Simulation summary

amorphous InGaZnO4 quenched at 3 K/ps, In atom (bonded to 5 O; to 6 O without the defect; 3.60 Å from the defect) at interstitial H (charge -1; as a hydroxyl; nearest metals Ga at 2.4 Å, Ga at 2.5 Å, Zn at 2.5 Å, Ga at 2.8 Å and In at 2.8 Å)
functional: DFT-r2SCAN
remark: not checked against measurements; a learned potential made the glass; the structure isn't a minimum in HSE06; metals trap two of the electrons, and in HSE06 such forms are almost never as stable as charge +1; includes a lasting rearrangement of the glass; without the cell's charged background, about 0.2 eV higher per unit of positive charge; with the core hole its sign may differ
initial-state indium 1s core-electron binding energy minus its mean value in the film without defects: 0.45 eV
initial-state ΔBE(In 1s) vs. the same atom without the defect: 0.64 eV